First-principles data

At the PBEsol level, ZrSiSe4 (space group I41/amd) shows an atomic volume of 24.5 Å3/atom.
According to PBEsol, IrCo4 (space group I4/m) has an atomic volume of 11.0 Å3/atom.
At the PBEsol level, CrFe3 (space group Pmmn) shows an atomic volume of 10.1 Å3/atom.
According to PBEsol, Cu2ZnVS4 (space group I-42m) (remark: doubtful: it relaxed to a cell whose proportions differ from the given one's by over 8%) has an atomic volume of 17.9 Å3/atom.
According to r2SCAN, Sn3Ge2 (space group Imm2) has an atomic volume of 30.0 Å3/atom.
According to TPSS, Hf3TaC4 (space group Pm-3m) has an atomic volume of 12.1 Å3/atom.
According to PBEsol, In2AlAsSb2 (space group F222) has an atomic volume of 24.0 Å3/atom.